Mg$_{3}$Ag$_{2}$P$_{2}$S in P4/mmm, under an applied pressure of 12 GPa
functional: r2SCAN
density of states within about 0.2 eV of the Fermi level: 0.381 states/eV per atom